Ta3Nb4W2 in C2/m
functional: r2SCAN
hyperbolic spectral bandwidth Δ(ħω): 0.00 eV
absorptive part ε2 of the interband dielectric function averaged from 800 to 2500 nm: 26

Y6RuAg5 in Cmmm
functional: r2SCAN
hyperbolic spectral bandwidth Δ(ħω): 0.00 eV
absorptive part ε2 of the interband dielectric function averaged from 800 to 2500 nm: 22